First-principles data

Hf3CN [R3m, no. 160] by r2SCAN -> magnetic moment 0.00 μB/atom